compound, symmetry, system, functional, result
(11-20) Sc2SiS surface, "R-3m, No. 166", film 3.7 angstroms in thickness, r2SCAN+rVV10, theoretical electronic band gap 0.4 eV
(101) W3MoCr2 surface, "P4/mmm, No. 123", film 11.6 angstroms in thickness, HSEsol, theoretical electronic band gap 0.0 eV
NbMo2Pt, "P42/mmc, No. 131", -, AM05, electronic density of states near the Fermi level (within about 0.4 eV) 1.128 states/eV per atom
Y4Ni6TlInGe8, "I-42m, No. 121", -, r2SCAN meta-GGA, density ρ 7.736 g cm⁻³; ⟨d_NN⟩ 2.534 angstrom; Tl–neighbour distance averaged over the 8 closest atoms 2.781 angstrom; In–neighbour distance averaged over the 8 closest atoms 2.761 angstrom